We ran LDA on a Cu dopant on an Ir site (Cu(Ir)) (site 2 of 5) in Ru9Ir5 (P3m1) (20% Cu) and found that its mean density of states in a window of roughly ±0.4 eV centred on EF is 0.862 states/eV per atom.
We ran HSE06 on a Zr dopant on a Ti site (Zr(Ti)) (site 3 of 4) in Ti4Nb3VN8 (Cm) (1 in 12) and found that its mean density of states in a window of roughly ±0.4 eV centred on EF is 0.269 states/eV per atom.
We ran r2SCAN+SOC on a C dopant on a B site (C(B)) in MgRh2PtB (P4/mmm) (1 in 8) and found that its mean density of states in a window of roughly ±0.4 eV centred on EF is 0.576 states/eV per atom.
We ran HSE06 on a freestanding sheet of TaWS2Se2 and found that its mean density of states in a window of roughly ±0.4 eV centred on EF is 0.307 states/eV per atom.
We ran rSCAN on WPd4 (I4/m) and found that its mean density of states in a window of roughly ±0.4 eV centred on EF is 0.683 states/eV per atom.
We ran HSE12s on a neutral Si antisite on the Mg site (Si(Mg)) in Mg2IrSi2 (P4/mbm) (40-atom cell) and found that its mean density of states in a window of roughly ±0.4 eV centred on EF is 0.153 states/eV per atom.
When a Ge dopant on a Ga site (Ge(Ga)) in ordered In0.75Ga0.25Bi (P-43m) (1 in 4) is calculated with HSE06, the mean density of states in a window of roughly ±0.4 eV centred on EF is 0.375 states/eV per atom.
We ran MS0 on Cr3Mo3Ge2 (R32) and found that its mean density of states in a window of roughly ±0.4 eV centred on EF is 0.634 states/eV per atom.
When a Sb dopant on a Te site (Sb(Te)) (site 1 of 4) in ordered Hf0.5Ti0.5SeTe (P3m1) (1 in 12) is calculated with r2SCAN+D3(BJ), the mean density of states in a window of roughly ±0.4 eV centred on EF is 0.359 states/eV per atom.
When a Ti dopant on a Zr site (Ti(Zr)) in ZrS (zirconium monosulfide) (P4/nmm) (1 in 16) is calculated with OFR2, the mean density of states in a window of roughly ±0.4 eV centred on EF is 0.618 states/eV per atom.
When a Sb dopant on a Mo site (Sb(Mo)) (site 1 of 3) in Mo3SnS7Te (P3m1) (16.7% Sb) is calculated with rVV10, the mean density of states in a window of roughly ±0.4 eV centred on EF is 0.183 states/eV per atom.
When an Al dopant on a B site (Al(B)) in SrInB2O6 (R-3) (1 in 8) is calculated with r2SCAN, the mean density of states in a window of roughly ±0.4 eV centred on EF is 0.465 states/eV per atom.
We ran r2SCAN on a neutral S vacancy (site 2 of 2) in Y8As3PS4 (R-3m) (32-atom cell) and found that its mean density of states in a window of roughly ±0.4 eV centred on EF is 0.332 states/eV per atom.
We ran BLYP on PtPdSi2 (Pmc21) and found that its mean density of states in a window of roughly ±0.4 eV centred on EF is 0.258 states/eV per atom.
When Cu3SbSe4 (P-43m) is calculated with r2SCAN, the mean density of states in a window of roughly ±0.4 eV centred on EF is 0.398 states/eV per atom.
When neutral interstitial H (H(i)) in La3IrAu (Cmcm) (30-atom cell) is calculated with LDA, the mean density of states in a window of roughly ±0.4 eV centred on EF is 0.921 states/eV per atom.
We ran HSE06 on a neutral Mg vacancy (site 3 of 3) in SrMg6In6 (C2/m) (26-atom cell) and found that its mean density of states in a window of roughly ±0.4 eV centred on EF is 0.371 states/eV per atom.
When Ir3InAl2 (P4/mmm) is calculated with WC (remark: doubtful), the mean density of states in a window of roughly ±0.4 eV centred on EF is 0.254 states/eV per atom.
When TiSnSSe3 (Cm) is calculated with rVV10 (remark: doubtful), the mean density of states in a window of roughly ±0.4 eV centred on EF is 0.367 states/eV per atom.
We ran PBEsol on Zn substituting for Co (next to 6 Co, 3 Fe and 3 Ni) in Fe3Co3Ni4 (P3m1) (11.1% Zn) and found that its mean density of states in a window of roughly ±0.4 eV centred on EF is 1.096 states/eV per atom, its DOS spin polarization near EF is -36.13 %, its total magnetic moment per cell is 40.99 μ_B and its largest local spin magnetic moment μ_spin is 2.396 μ_B.
We ran HSE06 on a Ta dopant on an Y site (Ta(Y)) (14-fold site) in Y6NiIn2 (P-62m) (1 in 18) and found that its mean density of states in a window of roughly ±0.4 eV centred on EF is 0.859 states/eV per atom.
We ran r2SCAN+SOC on a Cu dopant on an Ir site (Cu(Ir)) (site 2 of 2) in VMoIr6 (P-6m2) (5.56% Cu) and found that its mean density of states in a window of roughly ±0.4 eV centred on EF is 0.566 states/eV per atom.
We ran WC on a neutral V interstitial in Mg2VIn3S8 (R-3m) (28-atom cell) and found that its mean density of states in a window of roughly ±0.4 eV centred on EF is 0.279 states/eV per atom, its DOS spin polarization near EF is 67.58 %, its total magnetic moment per cell is 7.002 μ_B and its largest local spin magnetic moment μ_spin is 2.243 μ_B.
When an Al dopant on a Co site (Al(Co)) (next to 4 Mn and 8 Ni) in MnFeCo2Ni4 (P4/mmm) (1 in 8) is calculated with r2SCAN, the mean density of states in a window of roughly ±0.4 eV centred on EF is 0.543 states/eV per atom, the DOS spin polarization near EF is -45.08 %, the total magnetic moment per cell is 49.52 μ_B and the largest local spin magnetic moment μ_spin is 3.532 μ_B.